First-principles data

Q: What does CCSD(T)//ωB97X-D3(BJ) give for the gas-phase dissociative electron attachment e⁻ + SeEtF → SeF + C2H5⁻ (remark: not checked against measurements)?
A: The thermochemical reaction threshold ΔE(0 K) is 2.92 eV.

Q: What does ωB97M-V//ωB97X-D3(BJ) give for the gas-phase dissociative ionization e⁻ + CH2CHO → CH2=C=O + H⁺ + 2 e⁻ (parent molecule: vinoxy radical) (remark: not checked against measurements)?
A: The thermochemical reaction threshold ΔE(0 K) is 14.94 eV.

Task: estimate the ωB97M-V//ωB97X-D3(BJ) result for the gas-phase ion-pair formation e⁻ + GeCpMe3 → GeCpMe2⁺ + CH3⁻ + e⁻ (remark: not checked against measurements).
Answer: thermochemical reaction threshold ΔE(0 K) 9.09 eV

Task: estimate the CCSD(T)//ωB97X-D3(BJ) result for dissociative electron attachment to gas-phase RuCl₃(NH₂) yielding RuCl₂(NH₂)⁻ + Cl (remark: not checked against measurements; some of this molecule's thresholds have a large triples correction).
Answer: thermochemical reaction threshold ΔE(0 K) 0.12 eV

Q: What does B2GP-PLYP-D3(BJ)//ωB97X-D3(BJ) give for the gas-phase dissociative ionization e⁻ + LaCp2 → LaCp + Cp⁺ + 2 e⁻ (remark: not checked against measurements; a ground state's spin is unsure)?
A: The thermochemical reaction threshold ΔE(0 K) is 12.62 eV.

Q: What does ωB97M-V//ωB97X-D3(BJ) give for dissociative electron attachment to gas-phase TiOBr₂ yielding TiBr₂⁻ + O (remark: not checked against measurements; unsure, as CCSD(T) disagrees; a ground state's spin is unsure)?
A: The thermochemical reaction threshold ΔE(0 K) is 4.81 eV.

Task: estimate the CCSD(T)//ωB97X-D3(BJ) result for the gas-phase electron–MoO₂Br₂ collision process yielding the MoO₂Br⁺ fragment ion, a neutral Br atom and 2 free electrons (remark: not checked against measurements; some of this molecule's thresholds have a large triples correction).
Answer: thermochemical reaction threshold ΔE(0 K) 12.73 eV

Task: estimate the ωB97M-V//ωB97X-D3(BJ) result for the gas-phase ion-pair formation e⁻ + MeOCH2CH2OMe → CH2OMe⁺ + CH2OMe⁻ (rearranged) + e⁻ (parent molecule: 1,2-dimethoxyethane) (remark: not checked against measurements).
Answer: thermochemical reaction threshold ΔE(0 K) 8.63 eV

Task: estimate the B2GP-PLYP-D3(BJ)//ωB97X-D3(BJ) result for the gas-phase dissociative electron attachment e⁻ + CF3SH → CF3 + SH⁻ (parent molecule: trifluoromethanethiol) (remark: not checked against measurements).
Answer: thermochemical reaction threshold ΔE(0 K) 0.97 eV

Task: estimate the B2GP-PLYP-D3(BJ)//ωB97X-D3(BJ) result for the gas-phase ion-pair formation e⁻ + Zn(OH)(acac) → Zn(OH)⁺ + acac⁻ + e⁻ (acac: acetylacetonato) (remark: not checked against measurements).
Answer: thermochemical reaction threshold ΔE(0 K) 10.05 eV

Task: estimate the ωB97M-V//ωB97X-D3(BJ) result for the gas-phase dissociative ionization e⁻ + TaMe5 → TaMe4⁺ + CH3 + 2 e⁻ (remark: not checked against measurements).
Answer: thermochemical reaction threshold ΔE(0 K) 8.06 eV

Q: What does B2GP-PLYP-D3(BJ)//ωB97X-D3(BJ) give for the gas-phase dissociative ionization e⁻ + iPrCpH → C8H11⁺ (SMILES C[C](C)C1=CC=CC1) + H + 2 e⁻ (parent molecule: 1-isopropylcyclopentadiene) (remark: this method's mean absolute error is over its lab check's limit)?
A: The thermochemical reaction threshold ΔE(0 K) is 9.41 eV.

Q: What does CCSD(T)//ωB97X-D3(BJ) give for dissociative electron attachment to gas-phase Si₂H₃ yielding SiHSiH⁻ + H (parent molecule: disilenyl radical) (remark: not checked against measurements)?
A: The thermochemical reaction threshold ΔE(0 K) is 1.01 eV.

Q: What does r2SCAN-D4//ωB97X-D3(BJ) give for the gas-phase dissociative ionization e⁻ + iPrNH2 → CH3CHNH2⁺ + CH3 + 2 e⁻ (parent molecule: isopropylamine)?
A: The thermochemical reaction threshold ΔE(0 K) is 8.90 eV.

Task: estimate the B2GP-PLYP-D3(BJ)//ωB97X-D3(BJ) result for dissociative electron attachment to gas-phase SnH₂(OH) forming OH⁻ and SnH₂ (remark: not checked against measurements).
Answer: thermochemical reaction threshold ΔE(0 K) 0.97 eV

Q: What does r2SCAN-D4//ωB97X-D3(BJ) give for the gas-phase dissociative electron attachment e⁻ + APTES → CH3CH2OSi(CH2CH2CH2)(OCH2CH3)2⁻ (rearranged) + NH2 (parent molecule: (3-aminopropyl)triethoxysilane) (remark: not checked against measurements)?
A: The thermochemical reaction threshold ΔE(0 K) is 2.16 eV.